Simulation summary

## Ba₂MgH₆ [P3̄m1]
RPA@r2SCAN results
formation energy: -0.56 eV per atom